Q: What does DFT-PBEsol give for Ba2ZnTeO6 in Fm-3m ((001) in-plane biaxial strain of -2%)?
A: The CBM effective mass is 0.21 m0.

Q: What does MACE-MPA-0+D3(BJ) (machine-learned potential) give for ordered Sc2Hf0.5Zr0.5O5 in Amm2 ((001) in-plane biaxial strain of -0.5%)?
A: The strain energy per atom is 0.626 meV per atom and the mean in-plane stress σ∥ (positive = tensile) is -1.480 GPa.

Q: What does rev-vdW-DF2 give for NiSi in Pmmn (remark: doubtful: it relaxed to a cell whose proportions differ from the given one's by over 8%)?
A: The N(E) within ~0.2 eV of EF is 0.296 states/eV per atom and the average electron speed at the Fermi level is 5.684 10⁵ m/s.

Task: estimate the DFT-PBEsol result for Cd3HgSe4 in R3m.
Answer: unit cell dimension a 4.319 Å, c-axis lattice parameter 42.24 Å, theoretical density 6.232 g/cc and average nearest-neighbour interatomic distance 2.641 Å

Q: What does DFT-PBEsol give for TiNbRu4NiAl3 in Amm2?
A: The average volume per atom is 13.7 Å³ per atom.

Q: What does DFT (LDA) give for ordered Mg0.125Hg0.375Zn0.5S in Pm ([100] axis strained uniaxially by +2.25%)?
A: The mh* (harmonic average over directions) is 0.255 m0.

Q: What does DFT (r2SCAN) give for Pt7NiGe3Si5 in Pm (+2.4% (001) biaxial strain, out-of-plane dimension fixed)?
A: The N(E) within ~0.4 eV of EF is 0.267 states/eV per atom.

Task: estimate the CHGNet 0.3.0 (machine-learned potential) result for TaNb5N6 in P-62m ((0001) in-plane biaxial strain of +0.8%).
Answer: average volume per atom 10.9 Å³ per atom

Task: estimate the DFT-PBE result for Ca2CoSi3 in Pnnm.
Answer: enthalpy of formation -0.40 eV/atom

Q: What does DFT-PBE give for CoPtF4 in Cmmm (on the lattice of CoNiF4) (remark: doubtful: the run may have ended in a false, metastable or unconverged electronic or spin state)?
A: The N(E) within ~0.2 eV of EF is 0.349 states/eV per atom, the spin polarisation near the Fermi level is -89.97 % and the largest on-site spin moment is 2.402 μ_B.

Q: What does DFT-PBE give for ordered In0.5Ga1.5O3 in Cm ((001) in-plane biaxial strain of +1.5%)?
A: The distance from gallium to the furthest atom in its first coordination sphere is 2.165 Å and the strain component in the direction normal to (001) is -0.876 %.

Task: estimate the DFT-PBE result for Ta5C3 in P63/mcm.
Answer: N(E) within ~0.4 eV of EF 0.512 states/eV per atom

Task: estimate the MS2 result for MoSbF in P-6m2 (in the unit cell of MoAsF).
Answer: N(E) within ~0.2 eV of EF 0.794 states/eV per atom, spin polarisation near the Fermi level 28.62 % and largest on-site spin moment 0.205 μ_B

Q: What does Tersoff (force field) give for wurtzite Si0.5Ge0.5?
A: The shear modulus (VRH average) is 56.95 GPa, the isotropic Young's modulus in the Voigt–Reuss–Hill (VRH) scheme is 140.1 GPa and the energy relative to the R3 phase is 0.400 meV per atom.

Q: What does PET-OMat-S (machine-learned potential) give for SmLaSb2Te2 in P4mm (remark: without LO-TO splitting)?
A: The ω_max(Γ) is 133 cm^-1.

Task: estimate the DFT (LDA) result for RbAgF3 in Pm-3m ([111] axis strained uniaxially by -0.5%).
Answer: lowest zone-centre optic mode frequency (negative when imaginary) 74.68 cm^-1